Simulation summary

DFT (r2SCAN) run on V2MnSn5Si (C2), (001) plane strained biaxially by +2.4% finished: calculated band gap = 0.00 eV
DFT (r2SCAN) run on YbMn2Ge2 (I4/mmm), -1.6% biaxial strain in the (001) plane (remark: not the ground state; 4f moments left out) finished: net moment = 1.50 μB/atom
DFT (r2SCAN) run on Fe4Co2PtNi3 (Amm2) finished: lattice constant a = 3.465 Å, lattice constant b = 3.694 Å, lattice constant c = 18.28 Å, density = 10.11 g/cm³, mean distance to the nearest neighbour = 2.489 Å
MACE-MPA-0 (machine-learned potential) run on Ni2MnFe (Pmm2) finished: bulk modulus = 153 GPa
TPSSh run on RuAg2O2F4 (C2/m), -3% biaxial strain in the (010) plane finished: calculated smallest direct gap = 1.755 eV
DFT (r2SCAN) run on BaTi2PbO6 (P4/mmm) finished: density = 7.122 g/cm³, mean distance to the nearest neighbour = 2.141 Å, lattice constant a = 3.971 Å, lattice constant c = 7.930 Å, mean distance from the Pb site to its 12 nearest neighbours = 2.793 Å
DFT (PBEsol) run on Co2Pt2NiAl (C2/m), -1.5% uniaxial strain along [001] finished: net moment = 0.60 μB/atom
PET-MAD-S 1.6 (machine-learned potential) run on ScSiGe (Cmcm) finished: lowest optical phonon at the zone centre (negative if imaginary) = -41.83 cm⁻¹